DFT results

When the Li-Ca pair (Li_i–Ca_Hf) in monoclinic HfO2 (space group P2_1/c) (charge 0, spin 1/2, about C1 symmetry, nucleus: Hf with 7 O at 2.07 to 2.17 Å, 2.07 Å from the atom with the most spin) is calculated with r²SCAN on HSE06 geometries (remark: this charge is never the stable one; the isotropic part lacks core polarization), the isotropic component of the ¹⁷⁷Hf hyperfine tensor is -20.8 MHz and the ¹⁷⁷Hf anisotropic hyperfine parameter b (A∥ = a + 2b) is 0.80 MHz.